First-principles data

- low-density amorphous InGaZnO4 (5.53 g/cm³), O atom (neighbours Ga at 1.82 Å (which has 4 O), Zn at 1.98 Å (5 O), In at 2.14 Å (4 O); 2.4 Å from the defect) at an O vacancy (charge 0; the missing O was bonded to 1 In and 2 Ga; nearest metals Ga at 1.6 Å, In at 1.7 Å, Ga at 2.5 Å, Zn at 3.0 Å and Ga at 3.5 Å): r²SCAN ΔSCF (remark: not checked against measurements; a learned potential made the glass) ΔBE(O 1s) relative to the O mean in the defect-free film -0.06 eV